Calculated properties

crystal; symmetry; theory; result
trigonal francium sodium cobalt hydride (Fr2NaCoH6); #164; DFT-r2SCAN; "dNN(Co–H) 1.57 Å; dNN(Na–H) 2.24 Å; dNN(Fr–H) 3.12 Å"
monoclinic Sr2Fe(PO4)3; #15; r²SCAN+U; "average Bader volume of Sr 16.5 Å³; average Bader volume of Fe 7.5 Å³; average Bader volume of P 2.9 Å³; average Bader volume of O 15.2 Å³"
K3Er2YS6; C2/m; r²SCAN+rVV10 shifted to the HSE06 gap; "refractive index extrapolated to infinite wavelength 2.15; optical dielectric constant 4.61; real refractive index (589 nm) 2.24; long-wavelength Δn 0.096; birefringence at 589 nm 0.120; Vd 16"
orthorhombic K3B5O8(OH)2; #43; r²SCAN shifted to the HSE06 gap; "refractive index extrapolated to infinite wavelength 1.50; optical dielectric constant 2.25; real refractive index (589 nm) 1.51; long-wavelength Δn 0.045; birefringence at 589 nm 0.046; Vd 80"
ScHf5Co6; Cmmm; DFT-r2SCAN; "saturation magnetization 0.31 T; spin polarisation at the Fermi level 64 %"
cubic intermetallic UGa3; #221; DFT-r2SCAN; DOS at EF with SOC 0.46 per eV per atom
Na2PdS2; Immm; r²SCAN shifted to the HSE06 gap; "refractive index extrapolated to infinite wavelength 2.46; optical dielectric constant 6.06; real refractive index (589 nm) 2.79; long-wavelength Δn 0.780; birefringence at 589 nm 1.099; photon energy at which the direct absorption coefficient reaches 1 μm⁻¹ 2.43 eV"
CaPaTaS6; P-31c; r²SCAN+rVV10; me* 6.10 m₀